Simulation summary

| Compound | Symmetry | Theory | Electrons per atom (filled shells, P 3p) | Band centre from the valence band top (filled shells, P 3p) [eV] | Electrons per atom (filled shells, O 2p) | Band centre from the valence band top (filled shells, O 2p) [eV] | Electrons per atom (filled shells, Se 4p) | Band centre from the valence band top (filled shells, Se 4p) [eV] |
|---|---|---|---|---|---|---|---|---|
| C14H16NiO2P2Se4 | P-1 | r2SCAN+rVV10 | 1.8 | -6.01 | 4.3 | -5.81 | 4.4 | -2.70 |